Calculated properties

LDA+U run on orthorhombic Cu₃TaAs₂I₂ (Cmm2) (remark: doubtful) finished: mean electron mass = 0.92 m_e
DFT (PBEsol) run on monoclinic Ga₃Al₃As₂Sb₄ (Cm), -2.4% biaxial (100) strain at constant perpendicular cell length finished: mean electron mass = 0.13 m_e
DFT (PBEsol) run on Ba3SrTaNbO9 (P3m1) finished: mean electron mass = 0.84 m_e
PBE+D3 run on RbKBrI (P4/mmm), +2.4% biaxial strain in the (001) plane finished: mean electron mass = 0.37 m_e
PBE+U run on Mn2ZrTiO6 (R3) finished: mean electron mass = 2.62 m_e
DFT (LDA) run on tetragonal CaSnCl₄ (P4/nmm) finished: mean electron mass = 0.60 m_e
DFT (PBE) run on 21R-SiC, +3% uniaxial deformation along [11̄00] finished: mean electron mass = 0.42 m_e; vs measured: unstrained SiC (phase not stated): electron mass = 0.6 m_e
WC run on trigonal Zn₄Se₃Te (P3m1) finished: mean electron mass = 0.09 m_e
DFT (LDA) run on trigonal InAl₂Sb₃ (P3m1), 3 GPa finished: mean electron mass = 0.16 m_e
DFT (PBE) run on tetragonal CuInGeS₄ (I4̄), +1.2% (001) biaxial strain finished: mean electron mass = 0.20 m_e
DFT (PBE) run on hexagonal Mg₂ZnO₃ (P6̄m2) finished: mean electron mass = 0.29 m_e
DFT (r2SCAN) run on Cs2Pb2Br3I3 (Pmmm), at 0.5 GPa finished: mean electron mass = 0.18 m_e
RPBE run on In5PS4Cl2 (Amm2) (remark: doubtful) finished: mean electron mass = 0.42 m_e
PBE+D3(BJ) run on monoclinic AgInCl₄ (C2/m) finished: mean electron mass = 0.48 m_e
DFT (LDA) run on monoclinic ScB₇N₈ (Cm), +2% uniaxial deformation along [010] finished: mean electron mass = 1.10 m_e
DFT (PBEsol) run on tetragonal Rb₂MgZnF₆ (P4/mmm), +0.75% (001) biaxial strain finished: mean electron mass = 0.52 m_e
r2SCAN+rVV10 run on trigonal W₂Mo₂Se₇Te (P3m1) finished: mean electron mass = 0.79 m_e
DFT (LDA) run on α-BeI₂ finished: mean electron mass = 0.42 m_e
DFT (PBEsol) run on orthorhombic LaSc₂F₉ (Cmmm) (remark: doubtful) finished: mean electron mass = 3.12 m_e
DFT (LDA) run on Zn2ZrTiO6 (R3) (remark: doubtful) finished: mean electron mass = 3.18 m_e
DFT (r2SCAN) run on KTaO3 (Pm-3m) finished: mean electron mass = 0.42 m_e; vs measured: electron mass = 0.69 m_e (perovskite)
DFT (PBEsol) run on tetragonal GaAl₂As₃ (I4̄m2), +1% uniaxial deformation along [001] finished: mean electron mass = 0.09 m_e
DFT (r2SCAN) run on monoclinic In₄GaAlN₆ (Cm) finished: mean electron mass = 0.10 m_e
DFT (PBEsol) run on tetragonal Ba₂HfZrO₆ (P4/mmm), 6 GPa finished: mean electron mass = 0.47 m_e
DFT (PBEsol) run on tetragonal Sr₂AlTaO₆ (P4/mmm) (remark: doubtful) finished: mean electron mass = 0.40 m_e
optB88-vdW run on weberite-type Y₃TaO₇ (C222₁), -2% uniaxial deformation along [010] finished: mean electron mass = 1.20 m_e
GLLB-SC run on monoclinic InAl₃N₄ (Pm) finished: mean electron mass = 0.27 m_e
r2SCAN+rVV10 run on trigonal GaAl₅P₃As₃ (P3m1), +2% biaxial (0001) strain at constant perpendicular cell length (remark: doubtful) finished: mean electron mass = 0.17 m_e
DFT (PBE) run on Li6O2ClI (P4/mmm) (remark: doubtful) finished: mean electron mass = 0.39 m_e
DFT (PBE) run on ScFe3O6 (R3) (remark: doubtful) finished: mean electron mass = 3.26 m_e
mBJ run on orthorhombic SnSi₄C₅ (Imm2), +1% biaxial (001) strain at constant perpendicular cell length (remark: doubtful) finished: mean electron mass = 0.33 m_e
DFT (LDA) run on orthorhombic Mg₄ZnO₅ (Immm) finished: mean electron mass = 0.35 m_e